According to r²SCAN, orthorhombic Nb$_2$TiC$_3$ (#71) has a shear elastic modulus of 215 GPa and a Young's modulus of 519 GPa.

According to r2SCAN+rVV10, B2AsP (R3m) has a shear elastic modulus of 154 GPa and a Young's modulus of 348 GPa.